compound  space group  system  method  remark  result
Ba3ZrTi2O9  P4mm  +2% uniaxial strain along [100]  rigid-ion Morse (force field)  doubtful  E(ε) − E(0) 3.507 meV atom⁻¹; stress along the uniaxial loading direction (positive for tension) 4.036 GPa
MgZnO2  P3m1  P3m1 order with 17% unlike pairs  MACE-MPA-0 (machine-learned potential)  -  cell volume per atom 12 Å3/atom